Compound & Functional & Remark & E$_{th}$ (thermochemical, 0 K) [eV] \\
\hline
gas-phase dissociative ionization e⁻ + GeMe2Cl2 → GeMeCl2 + CH3⁺ + 2 e⁻ & ωB97M-V//ωB97X-D3(BJ) & not checked against measurements & 13.11 \\
gas-phase dissociative ionization e⁻ + Ga(iPr)2 → Ga(iPr) + iPr⁺ + 2 e⁻ & CCSD(T)//ωB97X-D3(BJ) & not checked against measurements & 8.53 \\
gas-phase dissociative ionization e⁻ + GaCpMe2 → GaMe2⁺ + Cp + 2 e⁻ & B2GP-PLYP-D3(BJ)//ωB97X-D3(BJ) & not checked against measurements & 8.93 \\
H-loss channel forming SiFI⁻ in DEA to gaseous SiHFI & r²SCAN-D4//ωB97X-D3(BJ) & not checked against measurements & 0.83 \\